Simulation summary

[DFT-r2SCAN] Ti3SiC2 (P63/mmc, no. 194), bound H–vacancy pair, with the vacancy on the Si site, (remark: not checked against measurements): log10 of the vacancies per host atom needed to trap half of the H (100 °C) = -16.4, log10 of the vacancies per host atom needed to trap half of the H (400 °C) = -9.2, log10 of the vacancies per host atom needed to trap half of the H (800 °C) = -5.8